First-principles data

According to r2SCAN + T-matrix and Boltzmann transport, substitutional Ti (Ti_Si) in Si (neutral defects at 1e20 cm⁻³) (remark: this method missed its lab check) has an average phonon-defect relaxation rate 1/τ at 1 THz, force-constant change only of 0.32 ns⁻¹, an average phonon-defect relaxation rate 1/τ at 1.5 THz, force-constant change only of 1.8 ns⁻¹, an average phonon-defect relaxation rate 1/τ at 2 THz, force-constant change only of 7.3 ns⁻¹, an average phonon-defect relaxation rate 1/τ at 3 THz, force-constant change only of 160 ns⁻¹, an average phonon-defect relaxation rate 1/τ at 4 THz, force-constant change only of 220 ns⁻¹ and an average phonon-defect relaxation rate 1/τ at 6 THz, force-constant change only of 120 ns⁻¹.

At the HSE06 (relaxed in HSE06) level, O2 as a molecular interstitial in an amorphous InGaZnO4 model obtained by cooling at 3 K ps⁻¹ (void-adjacent site, q = 0 geometry: triplet O2, d(O–Zn) = 2.43 Å, no metal bond on the second O, E_F = E_CBM, referenced to gas-phase O2) (remark: a learned potential made the glass; not checked against measurements, and a related check on crystals missed; without dispersion; one site in one model) shows a defect formation energy, q = -1 of 0.34 eV and a defect formation energy, q = -2 of -0.27 eV.

At the DD-RSH-CAM level, a B substitutional on Se (B_Se) in orthorhombic GeAsSe (Pnna, No. 52) shows a closest boron–germanium distance, charge state +1 of 1.99 Å, a B dopant offset from the lattice site at q = +1 of 1.49 Å, a closest boron–germanium distance, charge state 0 of 2.04 Å, a B dopant offset from the lattice site at q = 0 of 1.50 Å, a closest boron–germanium distance, charge state -1 of 2.04 Å and a B dopant offset from the lattice site at q = -1 of 1.54 Å.

According to a collision-limit estimate on PBE0-D3(BJ), the gas-phase reaction Y(NMe2)3 → Y(NMe2)2 + NMe2 (remark: not checked against measurements) has an upper limit of log10 k∞ (k∞ in s⁻¹) at 200 °C of -16.5, an upper limit of log10 k∞ (k∞ in s⁻¹) at 300 °C of -10.2 and an upper limit of log10 k∞ (k∞ in s⁻¹) at 400 °C of -5.8.

At the rev-vdW-DF2 level, an ordered monolayer of the aminosilane C14H16F17NSi (O-H* + R-SiMe2(NMe2) → O-SiMe2R* + HNMe2, R = 1H,1H,2H,2H-perfluorodecyl) on (101) surface of α-cristobalite SiO2 with a single-silanol density of 4.9 nm⁻² (2.45 molecules per square nanometre, with 2 in the computational cell) shows a total number of gauche linkages in the tails of 0 per cell, a mean number of surface anchoring bonds of 1 per molecule and a mean d(Si_mol–O_surf) of 1.67 Å.

At the ωB97M-V/C-PCM//B3LYP-D4 level, H3O⁺-mediated Si–N bond hydrolysis in Si(OH)3–NHBH2 (SiBN cluster model) in aqueous solution (explicit solvation by 3 further H2O, 1 mol dm⁻³ etchant, by an associative mechanism) (remark: this method missed its lab check; the change with temperature is unreliable; probably too high, as the hydronium must stay beside the bond; ωB97M-V's Si-N barriers are far below those from measured etch rates) shows a log10 of the pseudo-first-order Eyring rate constant per bond in s⁻¹ at 80 °C and 1 mol/L etchant of -1.6 and a log10 of the pseudo-first-order Eyring rate constant per bond in s⁻¹ at 160 °C and 1 mol/L etchant of -0.5.

According to optB88-vdW//PBE0-D3(BJ), the gas-phase reaction SiH3F → SiHF + H2 (remark: the same calculation in ωB97M-V missed its lab check on main-group barriers) has an enthalpy of activation at 298 K for a single step of 248.7 kJ/mol.

At the ωB97M-V//ωB97X-D3(BJ) level, oxygen atom transfer between MoO2Br2 and CO to give MoOBr2 and CO2 in the gas phase (remark: this method missed its lab check on transition metals' reaction enthalpies) shows an enthalpy of reaction at 298 K of 23.4 kJ/mol, a molar Gibbs energy change on reaction at 100 °C and a pressure of 1 bar of 18.0 kJ/mol, a molar Gibbs energy change on reaction at 200 °C and a pressure of 1 bar of 17.0 kJ/mol, a molar Gibbs energy change on reaction at 300 °C and a pressure of 1 bar of 16.1 kJ/mol and a molar Gibbs energy change on reaction at 400 °C and a pressure of 1 bar of 15.4 kJ/mol.

At the HSE06+D3(BJ)//r2SCAN+rVV10 level, a 2-atom iridium cluster supported on β-Si3N4(10-10) bearing 4.5 NH2 and 4.5 NH per square nanometre (most stable structure located, not reacted with the substrate) (remark: the same calculation in r2SCAN+rVV10 missed its lab check; an atom lies within the surface; a lower flat form between the capping groups may have been missed; rests on an intact structure that is metastable against reacting with the surface) shows an energy per atom to break the cluster up completely into isolated adatoms on the surface of 0.72 eV and a binding energy of one atom to the rest of the adsorbed cluster, relative to an isolated adatom (positive if bound) of 1.44 eV.

At the ωB97M(2)//PBE0-D3(BJ) level, the gas-phase reaction Ti(N(CH3)2)2Cl2 → Ti(CH3NCH2)Cl2 + HN(CH3)2 (remark: the same calculation in ωB97M-V missed its lab check on main-group barriers; the saddle lies below the separated products) shows an enthalpy of activation at 298 K for a single step of 160.3 kJ/mol.

At the RPBE//r2SCAN+rVV10 level, the etch step (*Ge)3GeCl + H(g) → (*Ge)2GeHCl + *Ge• (H• breaking the Ge-Ge back bond) on Ge(111), with one Cl on each top Ge atom (1.25 nm² cell) (remark: not checked against measurements) shows a pre-reaction adsorption energy, negative for a bound state of 0.05 eV.

According to RPBE//rev-vdW-DF2, Mo(CH2CHCH2)(CO)2 adsorbed on Mo(321) (remark: the same calculation in rev-vdW-DF2 missed its lab check) has a formation energy referenced to solid Mo and gas-phase CH4, H2O and H2 of 4.64 eV.